Calculated properties

1. gas-phase reaction PH2(NHtBu) → PH2 + NHtBu: a collision-limit estimate on ωB97M-V//PBE0-D3(BJ) (remark: not checked against measurements) log10 of an upper bound on the high-pressure rate constant in s⁻¹ (200 °C) -14.8, log10 of an upper bound on the high-pressure rate constant in s⁻¹ (300 °C) -8.9, log10 of an upper bound on the high-pressure rate constant in s⁻¹ (400 °C) -4.7
2. a-InGaZnO$_4$ slab with 6.9 surface OH per nm², reaction O-H* + SiMe3(NMe2) → O-SiMe3* + HNMe2 (SiMe3(NMe2) = (dimethylamino)trimethylsilane), simulation cell cross-section 1.16 nm²: r²SCAN+rVV10 (remark: not checked against measurements; one patch of a glass that a learned potential made; the slab has a lower form) reaction energy (from the separated reactants to the adsorbed products) -1.50 eV, reaction energy (from the separated reactants to the separated products) -0.93 eV, desorption energy of the gaseous product 0.56 eV